| compound | system | method | remark | result |
|---|---|---|---|---|
| aqueous [Ga(C3H3O4)(H2O)5]²⁺ | octahedral, singlet, ligand bound by 1 carboxyl O, protonated at carboxyl O; ligand, in any protonation state: malonate | B3LYP-D4/C-PCM with no outer waters | - | harmonic frequency of the highest-energy normal mode 3792 1/cm |
| CCHCHCO* dissociation into CHCHC* and CO* on Ni(111) | - | rev-vdW-DF2 | - | stretched C–C distance of the dissociating bond in the transition state 1.81 Å; imaginary frequency of the transition state (magnitude, rigid slab) 393 1/cm; q_ads(TS), net Bader charge -0.79 e; ΔE_ZPE‡ for the forward reaction -0.05 eV |
| SiH3(NMe2) adsorbed on hydroxylated monoclinic HfO2(-111), with 2.3 terminal OH and 2.3 bridging OH per nm² | intact molecule, surface coverage 0.76 nm^-2 | rev-vdW-DF2//r2SCAN+rVV10 | not checked against measurements | energy of adsorption, negative when adsorption is favorable -1.10 eV |
| gaseous La(OAc)3 | - | PBE0-D3(BJ) | - | dipole moment 0.14 D; highest occupied molecular orbital eigenvalue, ε_HOMO -8.21 eV; computed HOMO-LUMO energy gap 7.76 eV; zero-point vibrational correction 399.6 kJ mol⁻¹; standard molar entropy S°_m(298 K) 576 J/(mol K); harmonic ν̃ of the most intense IR band 1508 1/cm |